DFT results

Q: What does PBEsol give for rhombohedral Ti2Cr2C3 (R-3m) (remark: without LO-TO splitting)?
A: The highest optical phonon frequency at Γ is 710 cm^-1.

Q: What does SevenNet-0 (machine-learned potential) give for monoclinic MgGeIn2Ga2O8 (Cm) (remark: doubtful: it relaxed to a cell whose proportions differ from the given one's by over 8%; without LO-TO splitting)?
A: The highest optical phonon frequency at Γ is 610 cm^-1.

Q: What does PBEsol give for Cu2MgSiSSe3 (Cm) (remark: without LO-TO splitting)?
A: The highest optical phonon frequency at Γ is 458 cm^-1.

Task: estimate the PBEsol result for orthorhombic CaMoN2 (Pmmn) (remark: without LO-TO splitting).
Answer: highest optical phonon frequency at Γ 782 cm^-1

Task: estimate the SOGGA11 result for Mg2PdH4 (I4/mmm) (remark: without LO-TO splitting).
Answer: highest optical phonon frequency at Γ 1891 cm^-1

Task: estimate the PET-OMAD-S (machine-learned potential) result for tetragonal ZrIr2Pd (P4/mmm) (remark: without LO-TO splitting).
Answer: highest optical phonon frequency at Γ 214 cm^-1

Q: What does PBEsol give for tetragonal Ba4SbTe2F (I4/mmm) (remark: without LO-TO splitting)?
A: The highest optical phonon frequency at Γ is 130 cm^-1.

Q: What does PET-OMat-S (machine-learned potential) give for Nb4Ru3PtSi8 (I-42m) (remark: without LO-TO splitting)?
A: The highest optical phonon frequency at Γ is 370 cm^-1.